Formula; Case; Method; Remark; Site spin magnetisation (Voronoi-cell integration) [electrons]; N_s↑ − N_s↓ in the atom's PAW sphere [electrons]; Integrated p spin density inside the atomic PAW sphere [electrons]; d contribution to the site's PAW-sphere spin magnetisation [electrons]
diamond cubic silicon; carbon-fluorine pair (C(i)–F(i)), charge 0, spin 1/2, about Cs symmetry, nucleus: Si with 4 Si at 2.32 to 2.36 Å, 3.29 Å from the atom with the most spin, mean of 2 alike; HSE06; sensitive to the k-mesh; 0.033; 0.004; 0.013; 0.001